Computed values

[r2SCAN+rVV10] pristine bixbyite-type In2O3(111), surface In atom (bonded to 5 O, and to O of the adsorbate; 0.9 Å below the adsorbate-free surface's top heavy atom) beside intact adsorbed iPrOH, coverage 0.56 per nm²: shortest In–O bond length = 2.15 Å, longest In–O bond length = 2.18 Å, In–O bond length to the adsorbate = 2.39 Å